DFT results

MS0 run on Hf2TiSe4Te2 in C2/m (remark: doubtful: it includes the strain energy of another functional's geometry) finished: enthalpy of formation = -1.12 eV atom⁻¹
r2SCAN run on hexagonal NiHf₂AsP in P6₃/mmc, substitutional Ag impurity at the Ni site, site fraction 1/6 finished: a = 3.809 angstrom, c = 13.18 angstrom, ⟨dNN⟩ (dopant site, 3-fold coordination) = 2.343 angstrom, ΔV/V (per-atom volumes) = 1.962 %
SOGGA11 run on InGaS2 in I4/mcm, Cd substituting for Ga, 1 in 8 (remark: doubtful: it includes the strain energy of another functional's geometry) finished: energy of substitution = 0.64 eV
LDA run on tetragonal SnLaMg in I4/mmm, neutral Sn vacancy, 30-atom cell, chemical potentials of the pure elements (remark: doubtful: it includes the strain energy of another functional's geometry) finished: defect formation energy = 2.74 eV
PBEsol run on monoclinic Mo₂Ti₄Si₅ in C2/c, substitutional Ga impurity at the Si site (next to 4 Mo, 2 Si and 4 Ti), site fraction 1/20 finished: DOS within ~0.4 eV of EF = 0.515 states/eV per atom
r2SCAN+rVV10 run on trigonal Pd₃HfTe₇Se in P3m1, substitutional P impurity at the Te site (site 2 of 7), site fraction 1/21 finished: a = 3.978 angstrom, c = 22.33 angstrom, ⟨dNN⟩ (dopant site, 3-fold coordination) = 2.401 angstrom, ΔV/V (per-atom volumes) = -1.165 %
MACE-MPA-0 (machine-learned potential) run on tetragonal WTa₂Si₂ in P4/mbm finished: bulk modulus K = 302 GPa
HSE06+D3(BJ) run on RuCl2Br in Cc finished: DOS within ~0.4 eV of EF = 0.390 states/eV per atom
PET-OMAD-S (machine-learned potential) run on trigonal La₃P₂S in P3̄m1, neutral La vacancy (next to 3 P and 3 S), 54-atom cell, chemical potentials of the pure elements finished: defect formation energy = 3.20 eV
r2SCAN run on (100)-oriented triclinic Nb₂CuO₆ surface in P1̄, 14.6 Å slab (remark: not the ground state) finished: surface energy γ = 0.83 J/m2
EAM (force field) run on rhombohedral Ni₅PtCo in R3m finished: atomic volume = 11.5 Å³/atom
PBEsol run on Mg2Pd in I41/amd, neutral Mg vacancy (14-fold site), 48-atom cell finished: DOS within ~0.4 eV of EF = 0.383 states/eV per atom